monoclinic Nb$_6$C$_5$ (131) surface in C2/m, no. 12, slab: large
functional: learned potential, on a structure that it relaxed and DFT didn't
ΔE_O* (MLFF energy and relaxation, not DFT-relaxed): -1.376 eV